Simulation summary

PBEsol on r2SCAN geometries run on ML WSe2, one impact of a neutral 25 eV H atom, normal incidence, impact parameter 0.51 Å to a topmost Se and 1.48 Å to W at 1.7 Å below the top, T = 0 K, at maximum force on the projectile (remark: not checked against measurements; the pseudopotentials make the closest collision's repulsion too low; one trajectory, not a mean) finished: PE vs. resting slab + distant projectile = 23.52 eV
RPBE on r2SCAN geometries run on bare (100)-oriented TiN surface, one impact of a neutral 15 eV Ar atom, normal incidence, impact parameter 1.08 Å to a topmost N and 1.12 Å to Ti at 0.2 Å below the top, T = 0 K, at maximum force on the projectile (remark: not checked against measurements; one trajectory, not a mean) finished: PE vs. resting slab + distant projectile = 10.01 eV
RPBE on r2SCAN geometries run on clean (100)-oriented aluminum surface, one impact of a neutral 50 eV Ar atom, normal incidence, aimed 0.1 Å from the topmost Al atom, impact parameters 0.10 Å to top-layer Al and 1.90 Å to Al lying 2.1 Å below the top, slab temperature 0 K, at maximum force on the projectile (remark: not checked against measurements; one trajectory, not a mean) finished: PE vs. resting slab + distant projectile = 21.63 eV
r2SCAN run on Mo(110) with 0.5 ML O in threefold hollows, (2×1), one impact of a neutral 25 eV Ar atom, polar angle 0°, aim offset 0.1 Å from the middle of the largest open gap between the top atoms, incoming line 1.57 Å from Mo (0.1 Å below top) and 1.60 Å from Mo (0.1 Å below top), 0 K substrate, at the moment the projectile feels the largest force (remark: not checked against measurements; one trajectory, not a mean) finished: PE vs. resting slab + distant projectile = 14.06 eV
HSE06 on r2SCAN geometries run on Si(100)(2×1)-H, one H per dimer atom, with Cl substituted for H at 6.8 nm⁻², one impact of a neutral 25 eV Ar atom, normal-incidence trajectory, lateral offset 1.95 Å from Cl (1.9 Å above top) and 1.23 Å from Si (2.5 Å below top), T = 0 K, evaluated when the force on the projectile is greatest (remark: not checked against measurements; one trajectory, not a mean) finished: PE vs. resting slab + distant projectile = 14.17 eV
r2SCAN run on reconstructed a-SiO2 surface with F, one impact of a neutral 25 eV Xe atom, normal incidence, impact line 0.56 Å from a F atom 1.4 Å below the top and 0.92 Å from a Si atom 2.3 Å below the top, slab at 0 K, at peak force on the projectile (remark: not checked against measurements; one trajectory, not a mean; a learned potential made the glass) finished: PE vs. resting slab + distant projectile = 4.48 eV
PBEsol on r2SCAN geometries run on pristine Si0.5Ge0.5(100) in the p(2×2) asymmetric-dimer configuration, one impact of a neutral 50 eV Ar atom, polar angle 0°, aim offset 0.1 Å from the middle of the largest open gap between the top atoms, incoming line 0.51 Å from Ge (2.9 Å below top) and 1.52 Å from Ge (4.3 Å below top), 0 K substrate, at the moment the projectile feels the largest force (remark: not checked against measurements; one trajectory, not a mean) finished: PE vs. resting slab + distant projectile = 27.50 eV
RPBE on r2SCAN geometries run on rearranged form of amorphous Si3N4 with NH2 and NH, one impact of a neutral 5 eV O atom, incident along the normal, aimed at a point 0.1 Å from the highest Si atom, on a line that passes 0.60 Å from H 0.7 Å above the top and 0.66 Å from N at the top, slab at 0 K, at the moment of the greatest force on the projectile (remark: not checked against measurements; one trajectory, not a mean; a learned potential made the glass) finished: PE vs. resting slab + distant projectile = 1.95 eV
r2SCAN+rVV10 on r2SCAN geometries run on bare W(100), one impact of a neutral 15 eV He atom, incident along the normal, on a line that passes 1.86 Å from W at the top and 1.91 Å from W at the top, slab at 0 K, at the moment of the greatest force on the projectile (remark: not checked against measurements; one trajectory, not a mean) finished: PE vs. resting slab + distant projectile = 13.44 eV
r2SCAN+rVV10 on r2SCAN geometries run on surface-fluorinated monoclinic HfO2(-111) (F areal density 18.3 nm⁻²), one impact of a neutral 25 eV F atom, 0° incidence (along the normal), aimed 0.1 Å from the top Hf atom, passing an F 1.8 Å above the top at 0.54 Å and an Hf at the top at 0.10 Å, slab temperature 0 K, at the time the force on the projectile peaks (remark: not checked against measurements; one trajectory, not a mean) finished: PE vs. resting slab + distant projectile = 10.56 eV
RPBE on r2SCAN geometries run on free sheet of graphene, one impact of a neutral 50 eV Ar atom, incident along the normal, aimed at a point 0.1 Å from the middle of the widest gap between the top atoms, on a line that passes 1.32 Å from C at the top and 1.36 Å from C at the top, slab at 0 K, at the moment of the greatest force on the projectile (remark: not checked against measurements; one trajectory, not a mean) finished: PE vs. resting slab + distant projectile = 21.27 eV
r2SCAN run on reconstructed a-Al2O3 surface with F, one impact of a neutral 50 eV Ar atom, normal incidence (polar angle 0°), impact parameter 0.1 Å to the highest atom (F), 0.07 Å to F 1.3 Å above the top and 0.98 Å to Al at the top, slab temperature 0 K, at the force maximum on the projectile (remark: not checked against measurements; one trajectory, not a mean; a learned potential made the glass) finished: PE vs. resting slab + distant projectile = 19.44 eV